Pd$_{4}$Cu$_{3}$Ge (No. 139), under biaxial strain of +1.2% in the (001) plane; DFT-r2SCAN; volume 13.6 Å³/atom
Ge$_{6}$SSe$_{2}$Te$_{3}$ (No. 12); DFT-PBEsol; volume 23.1 Å³/atom
Ge$_{8}$Bi$_{2}$AsP$_{3}$ (No. 6); DFT-r2SCAN; volume 20.8 Å³/atom
Co$_{3}$Ni$_{8}$ (No. 12); DFT-PBEsol; volume 10.4 Å³/atom
GeSi12C (R3m); MACE-MPA-0 (machine-learned potential); volume 19.3 Å³/atom
orthorhombic Cu₂ZnGeS₄ (Ama2), biaxially strained by -1.5% in the (100) plane; PET-OMat-S (machine-learned potential); volume 19.2 Å³/atom
Ca3Bi3As2PS3 (Cm); r2SCAN+D3(BJ); volume 25.0 Å³/atom
NbPtCu4 (F-43m), +3.6% biaxial strain in the (001) plane; PET-MAD-S 1.6 (machine-learned potential); volume 13.4 Å³/atom